Calculated properties

Crystal; Symmetry; Theory; Remark; ΔE_mix vs. P4/mmm V3Cr and P4/mmm Ta3Cr [meV per atom]
Ta2VCr; P4/mmm; LDA (VWN); doubtful: it includes the strain energy of another functional's geometry; 2.846